First-principles data

* Pt4S2SeTe5 (P3m1): DFT-LDA DOS near EF (about ±0.4 eV) 0.515 states/eV per atom
* ordered MoSe0.75Te1.25 (Pm, no. 6), (001) biaxial strain, ε∥ = +2%, ε⊥ = 0: PBE+D3(BJ) DOS near EF (about ±0.4 eV) 0.364 states/eV per atom, strain-induced change in total energy 10.24 meV atom⁻¹, mean in-plane stress σ∥ (positive = tensile) 3.555 GPa